formula & case & theory & remark & O 1s binding energy shift in the initial-state approximation, relative to the O mean in the pristine film [eV] & initial-state O 1s core-level shift (CLS) from the same atom's binding energy in the pristine structure [eV] \\
\hline
amorphous InGaZnO$_4$ (a-InGaZnO$_4$) & O atom (bonded to 2 In and 1 Ga; to 3 In and 1 Ga without the defect; 1.97 Å from the defect) at interstitial H (charge -1; as a hydroxyl; nearest metals Zn at 2.4 Å, In at 2.6 Å, In at 2.6 Å, Zn at 2.8 Å and In at 3.2 Å) & DFT-r2SCAN & not checked against measurements; a learned potential made the glass; it may ionize in a larger cell; metals trap two of the electrons, and in HSE06 such forms are almost never as stable as charge +1; includes a lasting rearrangement of the glass; without the cell's charged background, about 0.2 eV higher per unit of positive charge; with the core hole its sign may differ & 0.30 & -0.39 \\